Simulation summary

| Crystal | Symmetry | Case | Theory | Remark | ¹⁷⁷Hf principal hyperfine coupling constant (smallest in magnitude) [MHz] | Principal component of A(¹⁷⁷Hf) with the second-largest magnitude [MHz] | Hafnium-177 hyperfine interaction tensor eigenvalue farthest from zero [MHz] |
|---|---|---|---|---|---|---|---|
| monoclinic HfO2 | P21/c | S on O's site next to Sr on Hf's site, charge +1, spin 1/2, on the O site with 3 Hf at a mean 2.08 Å, about C1 symmetry, nucleus: Hf with 6 O at 2.02 to 2.21 Å and 1 S at 2.49 Å, 2.49 Å from the atom with the most spin | HSE06 hybrid DFT | this charge is never the stable one; the isotropic part lacks core polarization | -10.2 | -11.8 | -13.4 |